DFT results

When Ba2GaO6Ta (space group #123) (+2.4% biaxial strain parallel to (100), zero out-of-plane strain) is calculated with HSE06@PBE, the calculated lowest direct band-gap energy E_dir is 3.650 eV.